DFT results

compound  space group  case  theory  result
Mg2SiSe4  Fd-3m, no. 227  -  DFT-PBEsol  average volume per atom 22.0 Å³ per atom
CoTeI  Pmmn, no. 59  -  r²SCAN+rVV10  average volume per atom 26.3 Å³ per atom
Ga2BAs3  I-4m2, no. 119  -1.5% biaxial strain in the (001) plane  DFT-PBEsol  average volume per atom 19.0 Å³ per atom
SnGaTi4  P-6m2, no. 187  -4.5% biaxial strain in the (11-20) plane, other dimensions held  PET-OMAD-S (machine-learned potential)  lowest Γ-point phonon frequency excluding acoustic modes (imaginary reported as negative) 88.92 cm⁻¹